Computed values

compound	symmetry	method	volume per atom [Å3/atom]
TiCdAl$_{38}$Sb$_{40}$	R3m, no. 160	r2SCAN+rVV10	29.4